Compound  Space group  Case  Method  Volume [Å³ per atom]
211 MAX phase vanadium aluminum carbide  -  uniaxial strain ε = +1% along [0001]  PET-OMat-S (machine-learned potential)  12.1
Co2 Pd1 Ru1 Si8  R3m  -  PET-OMat-S (machine-learned potential)  14.2